Calculated properties

Within r²SCAN+rVV10, a free-standing (001) slab of polar orthorhombic (Pca21) HfO2 with 6 cation layers (polar axis c, 1×2 cell, with 2 × (OH⁻ added on the positive face and H⁺ added on the negative face), doped with 1 Al for Hf and 1 F for O per 52 Å² cell, dopants in the outermost cation layer at the polarization's negative face) (remark: not checked against measurements; sensitive to the arrangement of H; the k-mesh can miss a band edge) is found to have an ionization energy I at the face with positive polarization charge of 6.64 eV, an ionization energy of the negative polar surface of 6.64 eV, an electron affinity (EA) on the face with positive polarisation charge of 2.37 eV, an electron affinity (EA) on the face with negative polarisation charge of 2.36 eV and a calculated energy band gap (counting any surface states) of 4.3 eV.
An O atom (bonded to 3 Ga at 1.85 to 1.98 Å) in glassy Ga2O3 (defect-free, quenched sample 1) was studied in r²SCAN with semicore states (remark: such values missed their lab check; a learned potential made the glass), where its ¹⁷O quadrupolar coupling constant C_Q equals -4.76 MHz.
Within PBE0-D3(BJ)//ωB97X-D3(BJ), the gas-phase dissociative ionization e⁻ + ZnFCl → ZnF⁺ + Cl + 2 e⁻ (remark: not checked against measurements) is found to have a thermochemical reaction threshold ΔE(0 K) of 13.81 eV.
the reaction SiH3Cl* → SiH2Cl* + H* on Si-terminated tetragonal WSi2(112) was studied in rev-vdW-DF2 (remark: not checked against measurements), where its ΔE_rxn (species adsorbed separately) equals -1.18 eV.
the aqueous conversion of [WO2(C6H5O)(OH)(H2O)2] (distorted octahedral, singlet, ligand bound by 1 phenolic O) to [WO2(C6H5O)(OH)(H2O)] (trigonal bipyramidal, singlet, ligand bound by 1 phenolic O) (balanced by liquid water; ligand, in any protonation state: phenolate) was studied in PBE0-D3(BJ)/SMD//B3LYP-D4 with no outer waters (remark: not checked against measurements), where its ΔG°(25 °C) equals 0.8 kJ mol⁻¹.
gaseous Si(vinyl)F3 (name: trifluoro(vinyl)silane) was studied in ωB97M-V//ωB97X-D3(BJ) (remark: not checked against measurements; the ion is at best metastable; a dipole-bound anion wouldn't show in this basis), where its adiabatic electron affinity (EA_a) equals -0.11 eV.
Within r²SCAN+rVV10, initially bare Si0.5Ge0.5(100), with buckled dimers (p(2×2)), after adsorbing 4.9 HCl per nm² (1.23 nm² cell) (remark: a rebuilt layer, which a real surface needn't reach; one random arrangement of the alloy) is found to have a mean net atomic charge (Bader) before modification, surface Si that gains 1 added H neighbours of 0.07 e, an average Bader charge on surface Si atoms with 1 added H, after surface modification of 0.82 e, a ⟨d⟩ before modification (intact back bonds to Ge and Si, surface Si receiving 1 added H) of 2.375 Å and a post-modification mean length of intact back-bonds to Ge and Si at surface Si sites with 1 added H of 2.375 Å.
Tetrakis(dimethylamido)hafnium adsorbed on a full inhibitor layer of ethanol (bound by EtOH + OH* → C2H5O* + H2O; 3.4 per nm²) on model native oxide of Mo: a-MoO3, 4.1 OH nm⁻² (1.46 nm² cell) was studied in transition-state theory on optB88-vdW//r²SCAN+rVV10 (remark: not checked against measurements; its electronic state is in doubt; one patch of a glass that a learned potential made; with estimated vibrations), where its Arrhenius E_des for intact molecular desorption at 250 °C equals 1.74 eV, its log10 k_des (k_des in s⁻¹) for desorption of the intact molecule at 150 °C equals -0.3, its log10 k_des (k_des in s⁻¹) for desorption of the intact molecule at 250 °C equals 3.7 and its log10 k_des (k_des in s⁻¹) for desorption of the intact molecule at 350 °C equals 6.3.
[TaO(C2H4NO2)2(OH)(H2O)](aq) (pentagonal bipyramidal, singlet, ligand bound by 2 amine N and 2 carboxyl O; ligand, in any protonation state: glycinate) was studied in B3LYP-D4/C-PCM with 12 explicit outer waters, where its avg. d(Ta–O_carboxyl) equals 2.120 Å, its mean tantalum–amine nitrogen bond length equals 2.295 Å, its average tantalum–oxo bond length equals 1.768 Å, its ⟨r(Ta–OOH)⟩ equals 2.042 Å, its average tantalum–water bond length equals 2.289 Å and its number of H-bonds donated to outer-shell waters equals 5.
Within transition-state theory on rev-vdW-DF2//r²SCAN+rVV10, the reaction O-H* + MoCl5 → O-MoCl4* + HCl at a full inhibitor layer of 1-octanethiol (bound by OctSH + OH* → C8H17S* + H2O; 4.5 per nm²) on OH-terminated amorphous Al2O3 (7.2 OH nm⁻²) (1.11 nm² cell, gas at 10 Pa) (remark: not checked against measurements; a higher saddle may lie on the way; from a constrained structure, not a true saddle; one patch of a glass that a learned potential made; the separated products may be too high; the slab has a lower form; with estimated vibrations) is found to have a log10 of net reaction events per site per second at 250 °C, disregarding competing reactions of -24.1, a log10 of net reaction events per site per second at 400 °C, disregarding competing reactions of -19.3 and a log10 of net reaction events per site per second at 550 °C, disregarding competing reactions of -16.2.
thermal ALD of TiSi2 on Si-terminated C54-TiSi2(111) from TiCl4, then SiCl4, then H2 (doses: 10 Pa for 2 s then 100 Pa for 10 s then 100 Pa for 10 s, with 5 s purges) was studied in a mean-field microkinetic model on rev-vdW-DF2 (worse than guessing on published processes) (remark: this model missed its lab check; saturation is unsure, as dense layers rebuild the surface; no growth of TiSi2; that may be false, as this functional puts deposition too far uphill; not yet steady), where its net Si deposition per ALD cycle at 100 °C equals -0.0068 atoms/nm² and its net Ti deposition per ALD cycle at 100 °C equals 0.00 atoms/nm².
O-deficient, La-doped monoclinic HfO2 (P21/c), 6.25% of cation sites holding La and 1.56% of O sites empty for charge neutrality (clamped to the polar phase's (001) plane at +2% biaxial strain, in its own lowest orientation, one quasi-random Hf30La2O63 cell) was studied in r²SCAN+rVV10 (remark: not checked against measurements), where its pseudocubic lattice parameter, shortest axis equals 5.143 Å, its intermediate-length cell edge in the pseudocubic setting equals 5.144 Å and its long-axis lattice parameter of the pseudocubic cell equals 5.369 Å.
The etch step *ZnF2 + *O + HF(g) + H2O(g) → *ZnF2-F + *O-H + H2O(g) (HF splitting its H-F bond over ZnF2 and O, with H2O as the proton's relay) on fluorinated wurtzite ZnO(0001), with 5.6 bridging F per nm² (1.08 nm² cell) was studied in r²SCAN+rVV10 (remark: not checked against measurements; other bonds change too; the polar slab has an unscreened field; the product isn't quite the equation's), where its energy of reaction between the separated reactants and the separated products equals -0.89 eV, its energy change from the separated reactants to the products as adsorbed, desorption not included equals -2.06 eV and its ΔE_des of the gaseous product equals 1.17 eV.
the reaction SiFI* → SiF* + I* on Si-terminated hexagonal MoSi2(10-11) was studied in optB88-vdW//rev-vdW-DF2 (remark: not checked against measurements; the surface itself rearranges), where its ΔE_rxn (species adsorbed separately) equals -0.42 eV.
Within r²SCAN+rVV10, La-doped layered hexagonal Al0.67Sc0.33N (16.7% of cation sites, layers held flat) (clamped to the wurtzite phase's (0001) plane at -1% biaxial strain, one quasi-random Al24Sc16La8N48 cell) (remark: not checked against measurements) is found to have a relative energy with respect to the wurtzite film of 293.9 meV per formula unit.
An In atom (bonded to 5 O; to 6 O without the defect; 2.50 Å from the defect) at an O vacancy holding two H (charge +2; as one H on metal and a hydroxyl; the missing O was bonded to 2 In, 1 Ga and 1 Zn; nearest metals Zn at 2.0 Å, Ga at 2.1 Å, In at 2.5 Å, In at 2.9 Å and Ga at 3.2 Å) in amorphous In-Ga-Zn oxide (In:Ga:Zn = 1:2:1) was studied in HSE06 on r²SCAN geometries (remark: such values missed their lab check, which had only other elements; a learned potential made the glass), where its ¹¹⁵In nuclear quadrupole coupling constant (C_Q) equals -451 MHz.
Within CCSD(T)//ωB97X-D3(BJ), the gas-phase protolysis WO2Cl2 + HI → WO2ClI + HCl (remark: the same calculation in ωB97M-V missed its lab check on activation energies; its basis overbinds saddles with such heavy atoms, so the barrier is probably too low) is found to have an enthalpy of the singlet transition state relative to the separated reactants at 298 K of 53.3 kJ mol⁻¹.
Within RPBE//rev-vdW-DF2, the reaction CH2CC* → CHCC* + H* on Co(0001) (remark: not checked against measurements) is found to have a ΔE_rxn (species adsorbed separately) of 0.33 eV.
the reaction cyclo[C(CHCH)CCHCHCHCH]* + O* → cyclo[C(CCH)CCHCHCHCH]* + OH* on Ru(10-15) was studied in rev-vdW-DF2 (remark: this method missed its lab check), where its activation energy relative to the separately adsorbed reactants equals 1.37 eV.
Within r²SCAN molecular dynamics, the recoil ejection of O from the surface of α-cristobalite SiO2(101) with 4.9 Si-CH3 per nm² (kick along the outward normal to the O atom, which has 2 O-Si bonds to the surface and lies 2.45 Å below the highest atom, 1.63 nm² cell at 0 K, one trajectory after a recoil of 11.92 eV) is found to have an upward displacement of the O atom at 78.77 fs of 3.52 Å, an upward displacement of the O atom at 102.56 fs of 4.01 Å, an upward displacement of the O atom at 127.67 fs of 4.53 Å and an upward displacement of the O atom at 151.67 fs of 5.00 Å.
the reaction FeBr(CO)(g) + e⁻ → FeBr⁻(g) + CO(g) was studied in r²SCAN-D4//ωB97X-D3(BJ) (remark: not checked against measurements), where its thermochemical reaction threshold ΔE(0 K) equals 0.43 eV.
Within r2SCAN, zb-GaN:Lu with Lu on 8.33% of cation sites (stress-free, one quasi-random Ga44Lu4N48 cell) (remark: not checked against measurements) is found to have a ΔE vs. wurtzite (B4) of 23.7 meV per formula unit.
Within r²SCAN+rVV10//rev-vdW-DF2, the reaction CH3N(CH2)CH2CH(CH3)O(a) → CH3CH(O)CH2N(CH2)CH2(a) + H(a) on δ-Ni2Si(100), Ni termination, b < a < c axis convention (remark: the same calculation in rev-vdW-DF2 missed its lab check) is found to have an activation energy (Ea) relative to the adsorbed reactant state of 0.70 eV.
Within r²SCAN+rVV10 on r²SCAN geometries, one impact of a neutral 5 eV Cl atom on fluorinated m-HfO2(-111) (18.3 F/nm²) (incident along the normal, on a line that passes 1.14 Å from F 1.0 Å above the top and 1.30 Å from Hf 0.5 Å below the top, slab at 0 K) (remark: not checked against measurements; one trajectory, not a mean; too near zero to tell its sign) is found to have a net impact-induced energy change after slab relaxation, counting departed species at rest and taking the unimpacted slab plus free projectile as zero of 0.08 eV.